First-principles data

At the r2SCAN+rVV10 level, the (100) surface of LaCoGe3 (space group I4mm) (6.5 Å film) shows a surface formation energy of 1.28 J m⁻². At the MACE-MPA-0 (machine-learned potential) level, the (001) surface of HT-TiPtGe (space group Pnma) (3.7 Å film) shows a surface formation energy of 1.49 J m⁻². According to HISS+SOC, Ca1 Ga2 Pt2(1 0 0) (space group P4/nmm, No. 129) (6.1 Å thin film) (remark: doubtful: it includes the strain energy of another functional's geometry) has a surface formation energy of 1.17 J m⁻². According to PET-OMAD-S (machine-learned potential), Cd1 Pb2 S3(0 0 1) (space group Cmcm, No. 63) (11.7 Å thin film) has a surface formation energy of 0.18 J m⁻².